{"compound": "N2H4* decomposition to 2 NH2* on the acetylacetonate-covered Ru(0001) surface (2.5 ligands/nm²)", "system": "1.59 nm² cell, acac: acetylacetonate", "method": "r²SCAN+rVV10//rev-vdW-DF2", "remark": "the same calculation in rev-vdW-DF2 missed its lab check on clean surfaces' barriers; the clean surface's cell may differ in width", "energy of the transition state less that on the clean surface, both relative to the gas [eV]": -0.11}
{"compound": "surface step HCOOH* + F* → HCOO* + HF* on an Mo(110) slab carrying 10.7 preadsorbed F atoms per nm²", "system": "supercell area of 1.12 nm²", "method": "r²SCAN+rVV10//rev-vdW-DF2", "remark": "the same calculation in rev-vdW-DF2 missed its lab check on clean surfaces' barriers; the layer has a lower arrangement that the search missed; the layer rearranges into a higher form than its reference, and a lower one may exist", "energy of the transition state less that on the clean surface, both relative to the gas [eV]": 0.56}